DFT results

Formula, Symmetry, System, measured, Theory, Result
KMgSb, "P4/nmm, #129", -4.5% biaxial strain parallel to (001), -, DFT-LDA, lowest optical phonon at the zone centre (negative if imaginary) 77.20 cm⁻¹; mean electronic relative permittivity 7.845; long-wavelength refractive index (mean over directions) 2.801
Al2PSb, "P3m1, #156", -, -, r2SCAN meta-GGA, lowest optical phonon at the zone centre (negative if imaginary) 76.41 cm⁻¹
L12 ScAl3, "Pm-3m, #221", +1.5% biaxial strain parallel to (001), -, PET-OMat-S (machine-learned potential), lowest optical phonon at the zone centre (negative if imaginary) 213.9 cm⁻¹
IrCu2, "P-3m1, #164", -4.5% biaxial strain parallel to (0001), -, CHGNet 0.3.0 (machine-learned potential), lowest optical phonon at the zone centre (negative if imaginary) 66.22 cm⁻¹
Au2S, "Pn-3m, #224", pressure: 1.5 GPa, -, SevenNet-0+D3(BJ) (machine-learned potential), lowest optical phonon at the zone centre (negative if imaginary) 16.17 cm⁻¹
θ-TaN, -, under uniaxial strain of +0.8% in the [1-100] direction, -, DFT (PBEsol), lowest optical phonon at the zone centre (negative if imaginary) 523.2 cm⁻¹
ScAlN2, "P3m1, #156", in the GaAlN2 lattice, -, PET-MAD-S 1.6 (machine-learned potential), lowest optical phonon at the zone centre (negative if imaginary) 73.43 cm⁻¹
CsGaF4, "I-4m2, #119", -, -, PET-MAD-S 1.6 (machine-learned potential), lowest optical phonon at the zone centre (negative if imaginary) -51.60 cm⁻¹
SiGe7, "P3m1, #156", -, -, MACE-MPA-0 (machine-learned potential), lowest optical phonon at the zone centre (negative if imaginary) 58.33 cm⁻¹
CuGaPCl, "R3m, #160", under uniaxial strain of +4.5% in the [0001] direction, -, DFT (PBE), lowest optical phonon at the zone centre (negative if imaginary) 14.16 cm⁻¹
anatase-type ZrO2, -, +2% biaxial strain parallel to (001), "unstrained ZrO2 (baddeleyite, P21/c): size of the birefringence 0.07 (greatest minus least index); unstrained ZrO2 (phase not stated): electronic permittivity 4.8 (from refractive index squared), refractive index 2.2 (mean index)", DFT (PBEsol), lowest optical phonon at the zone centre (negative if imaginary) 137.4 cm⁻¹; mean electronic relative permittivity 4.500; long-wavelength refractive index (mean over directions) 2.121; birefringence (extraordinary less ordinary index) -0.040
TiSiO4, "Pmma, #51", -, -, DFT (PBE), lowest optical phonon at the zone centre (negative if imaginary) -70.36 cm⁻¹; mean electronic relative permittivity 2.653; long-wavelength refractive index (mean over directions) 1.629